Calculated properties

formula & case & functional & remark & log10 of the reverse rate constant in s⁻¹ at 250 °C \\
\hline
clean TiN(100) surface & reaction HfCl4 → HfCl3* + Cl* at a full inhibitor layer of butanal (bound by butanal → C4H7O* + ½ H2; 5.6 per nm²), 1.78 nm² cell, gas at 10 Pa & transition-state theory on rev-vdW-DF2//r2SCAN+rVV10 & not checked against measurements; an unconfirmed saddle; other bonds change too; with estimated vibrations & 5.0 \\